Q: What does HSE06 give for RhGaCl6 in P4_332, cubic?
A: The computed Eg^dir is 3.78 eV.

Task: estimate the HSE06 result for KBaAs in F-43m.
Answer: computed Eg^dir 1.95 eV

Q: What does HSE06 give for garnet-type Sc2Sr3Ge3O12?
A: The computed Eg^dir is 5.24 eV.

Task: estimate the HSE06 result for AlCuSiSe4 in I-4, tetragonal.
Answer: computed Eg^dir 2.23 eV

Q: What does HSE06 give for chalcopyrite CuBTe2?
A: The computed Eg^dir is 1.89 eV.

Task: estimate the r²SCAN+rVV10 result for LiCaPO4 in I-4.
Answer: computed Eg^dir 6.88 eV

Task: estimate the r2SCAN result for Ca4P6N12S in I-43m.
Answer: computed Eg^dir 5.07 eV

Task: estimate the HSE06 result for Nb2CuKO6 in C2/m, monoclinic.
Answer: computed Eg^dir 3.19 eV

Q: What does HSE06 give for AcRaI5 in P2_1/m, monoclinic?
A: The computed Eg^dir is 3.45 eV.

Task: estimate the HSE06 result for ZnBa2O2Cl2 in I4/mmm, tetragonal.
Answer: computed Eg^dir 4.55 eV

Q: What does HSE06 give for hexagonal La2O3?
A: The computed Eg^dir is 5.42 eV.
Measurements on La2O3 (C-form, Ia-3) find an optical gap of 5.6 eV (film, onset of strong absorption, UV absorption edge).

Task: estimate the HSE06 result for ScLuLa2O6 in C2/m, monoclinic.
Answer: computed Eg^dir 5.48 eV